Computed values

- AgAuS3 (P21/c): r²SCAN shifted to the HSE06 gap refractive index in the long-wavelength limit 2.63, high-frequency dielectric constant ε∞ 6.91, n at 589 nm 2.91, long-wavelength refractive-index anisotropy 0.234, Δn at 589 nm 0.328, energy at which direct absorption first reaches 1 per micrometre 1.93 eV
- Fe2Pt (C2/m): r²SCAN plasma energy 5.63 eV, √⟨v_F²⟩ 5.26 ×10⁵ m/s, interconnect figure of merit ρλ 11.3 ×10⁻¹⁶ Ω m², minimum plasma frequency 5.50 eV, maximum plasma frequency 5.77 eV, product of resistivity and electron mean free path along the most favourable axis 10.0 ×10⁻¹⁶ Ω m²